First-principles data

Ga on Zr's site next to Sc on Zr's site in monoclinic ZrO2 (space group P21/c) (charge -1, spin 1/2, about C1 symmetry, nucleus: O with 1 Ga at 2.11 Å, 1 Zr at 2.28 Å and 1 Sc at 2.29 Å, with the most spin) was studied in DD-PBE0 on HSE06 geometries (remark: this charge is never the stable one), where its isotropic ¹⁷O hyperfine coupling a equals -44.5 MHz, its axial ¹⁷O hyperfine coupling b (A∥ = a + 2b) equals -129 MHz, its quadrupole coupling eQVzz/h of ¹⁷O equals -14.6 MHz and its net spin on the atom (in its Voronoi cell) equals 0.891 electrons.
Within r²SCAN, interstitial N in 3C-SiC (space group F-43m) (3C polytype, charge 0, C2v symmetry, local vibrational mode: the 3rd highest of 4) is found to have an isotope shift of the harmonic wavenumber (¹⁵N in place of ¹⁴N at the defect's N) of -25.3 cm-1.
Within RPBE//rev-vdW-DF2, the reaction Ir(C2H4)2(Cp)* → Ir(C2H4)(Cp)* + C2H4* on Si-terminated IrSi(011) (axes b < a < c) (remark: the saddle has no imaginary mode on a rigid slab) is found to have an energy of the transition state relative to the gas-phase reactant of 0.71 eV.
O interstitial in a monoclinic HfO2(010) stack sandwiched between TiN(001) electrodes, with 7.5 more O atoms per nm² (9.4×10¹³ defects/cm² in monoclinic HfO2, 8.1 Å from the electrode's outermost atomic layer at interface 1) was studied in r²SCAN (remark: one site in one model), where its charge state at the electrode's Fermi level equals -2 e, its number of Bader electrons that the electrode gains from the defect equals -0.67, its Bader charge of the O atom equals -1.31 e and its length of the O atom's shortest bond, to Hf equals 2.050 Å.
Within BEEF-vdW on rev-vdW-DF2 geometries, an ordered monolayer of the phosphonic acid C6H6F9O3P (R-PO(OH)2 → RPO3H* + ½ H2, R = 1H,1H,2H,2H-perfluorohexyl) on bare Co(0001) (3.81 molecules per nm², 2 per cell) (remark: this kind of calculation missed its lab check; such changes were mostly too negative) is found to have a change in work function on coating of -0.11 eV.
An O atom (bonded to 1 Ga and 3 Zn at 1.88 to 2.10 Å) (the higher in coupling of 2 such) in amorphous In-Ga-Zn oxide (In:Ga:Zn = 1:3:6) (defect-free, quenched sample 8) was studied in r²SCAN with semicore states (remark: such values missed their lab check; a learned potential made the glass), where its quadrupole coupling C_Q of ¹⁷O equals 2.38 MHz.
Within HSE06-D3(BJ)//r²SCAN+rVV10 with a CCSD(T) cluster correction, the reaction Ge-O-H* + SiMe3(NMe2) → Ge-O-SiMe3* + HNMe2 (next cycle's ligand exchange; following O-H* + GeCl4 → O-GeCl3* + HCl and then O-GeCl3* + H2O → O-GeCl2(OH)* + HCl and then O-GeCl2(OH)* + H2O → O-GeCl(OH)2* + HCl and then O-GeCl(OH)2* + H2O → O-Ge(OH)3* + HCl; the grafted Ge is bonded to one O of the surface) on α-cristobalite SiO2(101) with a single-silanol surface concentration of 4.9 × 10¹⁴ cm⁻² (simulation cell of area 1.63 nm²) (remark: not checked against measurements) is found to have an adsorption energy before reaction (negative if bound) of -1.00 eV, a reaction energy (from the separated reactants to the separated products) of -1.06 eV, a reaction energy (from the separated reactants to the adsorbed products, before desorption) of -1.37 eV and a desorption energy of the gaseous product of 0.32 eV.
the gas-phase dissociative electron attachment e⁻ + SbCl3(PMe3) → SbCl2(PMe3) + Cl⁻ was studied in r²SCAN-D4//ωB97X-D3(BJ) (remark: not checked against measurements), where its thermochemical threshold energy at 0 K equals -0.22 eV.